Computed values

* (10-10) Ca2CdO3 surface (P-3m1, trigonal), thickness t = 8.8 Å: HSE06 average distance from each atom to its closest neighbor 2.212 Å, film thickness measured between the outermost atomic centers 7.500 Å, shortest interatomic distance d_min 2.119 Å
* (11-20) CoPd2Ni surface (R3m, rhombohedral), thickness t = 5.3 Å: PBEsol average distance from each atom to its closest neighbor 2.421 Å, film thickness measured between the outermost atomic centers 4.117 Å, shortest interatomic distance d_min 2.333 Å
* (100) ScNiCu surface (Cmcm, orthorhombic), thickness t = 7.9 Å: r²SCAN average distance from each atom to its closest neighbor 2.470 Å, film thickness measured between the outermost atomic centers 5.863 Å, shortest interatomic distance d_min 2.418 Å
* (110) ordered Hf0.5Zr2.5Ru2 surface (P4/mmm, tetragonal), thickness t = 9.1 Å: r²SCAN average distance from each atom to its closest neighbor 2.739 Å, film thickness measured between the outermost atomic centers 6.987 Å, shortest interatomic distance d_min 2.651 Å
* (001) BaPdZn2 surface (Cmcm, orthorhombic), thickness t = 3.8 Å: r²SCAN average distance from each atom to its closest neighbor 2.694 Å, film thickness measured between the outermost atomic centers 2.603 Å, shortest interatomic distance d_min 2.546 Å
* (11-20) Pt2Ni3Sn4 surface (P3m1, trigonal), thickness t = 6.2 Å: r²SCAN average distance from each atom to its closest neighbor 2.561 Å, film thickness measured between the outermost atomic centers 4.648 Å, shortest interatomic distance d_min 2.493 Å
* (110) Mg2TiAu3 surface (P4/mmm, tetragonal), thickness t = 8.9 Å: r²SCAN average distance from each atom to its closest neighbor 2.757 Å, film thickness measured between the outermost atomic centers 6.931 Å, shortest interatomic distance d_min 2.726 Å
* (10-10) Ti3MoRh2 surface (P-3m1, trigonal), thickness t = 3.8 Å: r²SCAN average distance from each atom to its closest neighbor 2.407 Å, film thickness measured between the outermost atomic centers 2.305 Å, shortest interatomic distance d_min 2.306 Å
* (11-20) MgHf4InN2 surface (P-6m2, hexagonal), thickness t = 4.8 Å: r²SCAN average distance from each atom to its closest neighbor 2.353 Å, film thickness measured between the outermost atomic centers 3.312 Å, shortest interatomic distance d_min 2.059 Å
* Mg2GaAl2 (P2/m), (001) surface, 20.7 Å film: PBEsol average distance from each atom to its closest neighbor 2.796 Å, film thickness measured between the outermost atomic centers 19.23 Å, shortest interatomic distance d_min 2.677 Å
* ceria (CeO2) (Fm-3m, cubic), (111) surface plane, thickness t = 9.3 Å: HSE06 average distance from each atom to its closest neighbor 2.303 Å, film thickness measured between the outermost atomic centers 7.682 Å, shortest interatomic distance d_min 2.293 Å
* (001) FeRhS4 surface (P21/c, monoclinic), thickness t = 11.0 Å: r²SCAN average distance from each atom to its closest neighbor 2.199 Å, film thickness measured between the outermost atomic centers 9.672 Å, shortest interatomic distance d_min 2.151 Å
* (001) Sc2TaNbGe2 surface (P-4m2, tetragonal), thickness t = 7.4 Å: r²SCAN average distance from each atom to its closest neighbor 2.796 Å, film thickness measured between the outermost atomic centers 4.954 Å, shortest interatomic distance d_min 2.774 Å
* (100) ramsdellite TiO2 surface (Pnma, orthorhombic), thickness t = 18.8 Å: r²SCAN average distance from each atom to its closest neighbor 1.866 Å, film thickness measured between the outermost atomic centers 18.37 Å, shortest interatomic distance d_min 1.828 Å
* Sc2TeSe (P63/mmc), (11-20) surface, 3.9 Å film: r²SCAN average distance from each atom to its closest neighbor 2.688 Å, film thickness measured between the outermost atomic centers 3.126 Å, shortest interatomic distance d_min 2.630 Å
* (010) TiAl5 surface (C2/m, monoclinic), thickness t = 12.8 Å: r²SCAN average distance from each atom to its closest neighbor 2.716 Å, film thickness measured between the outermost atomic centers 11.02 Å, shortest interatomic distance d_min 2.670 Å